According to HSE06 on r2SCAN+rVV10 geometries, wurtzite GaN co-doped with Ca (8.33% of cation sites) and Hf (8.33% of cation sites) (zero stress, single Ga₄₀Ca₄Hf₄N₄₈ SQS, lowest-energy unconstrained switching path found, 48 f.u. reversed) (remark: not checked against measurements) has an energy barrier for polarization reversal of 85.0 meV per formula unit.
According to r2SCAN with HSE06 band edges, Re substituting for Hf (ReHf) in baddeleyite-type HfO₂ has a highest stable defect charge state of 3 e and a lowest stable defect charge state of -3 e.
According to rev-vdW-DF2//r2SCAN+rVV10, a rearranged form of bare β-Ga2O3(010), after replacing 10.2 O per nm² by S (surface area of 1.37 nm² per cell) (remark: a rebuilt layer, which a real surface needn't reach) has a modification-induced vacuum level shift, measured against the potential deep inside the slab of -0.44 eV.
At the PBE0-D3(BJ)//ωB97X-D3(BJ) level, the gas-phase dissociative electron attachment e⁻ + Si(OH)3(OMe) → Si(OH)2(OMe) + OH⁻ (remark: not checked against measurements) shows a thermochemical onset at 0 K of 4.05 eV.
According to transition-state theory on CCSD(T)//PBE0-D3(BJ), the gas-phase reaction SiH3Me + HF → SiH3F + CH4 (remark: not checked against measurements; the barrier from the reactants' complex may be much higher) has a log10 of the reaction frequency per molecule (s⁻¹) in 100 Pa of co-reactant at 200 °C of -14.6, a log10 of the reaction frequency per molecule (s⁻¹) in 100 Pa of co-reactant at 300 °C of -11.5 and a log10 of the reaction frequency per molecule (s⁻¹) in 100 Pa of co-reactant at 400 °C of -9.3.
At the ωB97M-V//r2SCAN+rVV10 level, BuOH adsorbed on diamond(100)-(2×1), with one H on each dimer atom (adsorbed without dissociation, 0.99/nm²) (remark: not checked against measurements) shows an E_ad (negative values indicate attraction to the surface) of -0.48 eV.
According to harmonic transition-state theory on RPBE//rev-vdW-DF2, the reaction CH2C(C)CH2* → CH2C(C)CH* + H* on Al-terminated RuAl(100) precovered with 1.9 tmm per nm² (1.07 nm² cell, tmm: trimethylenemethane) has a log10 k_f(200 °C) in s⁻¹ of -5.4, a log10 k_f(300 °C) in s⁻¹ of -2.2, a log10 k_f(400 °C) in s⁻¹ of 0.1 and a log10 of the site-normalized backward rate constant in s⁻¹ at unit coverages, 300 °C of 9.4.
According to RPBE-D3//r2SCAN+rVV10, SiCl₄ on m-ZrO₂(-111) bearing 2.3 singly coordinated OH, 2.3 bridging OH and 2.3 molecular H₂O per nm² (adsorbed without dissociation, 0.75/nm²) (remark: not checked against measurements; at best metastable, as a reacted form is lower in r2SCAN+rVV10; a bond of the surface opens) has an E_ad (negative values indicate attraction to the surface) of -0.80 eV.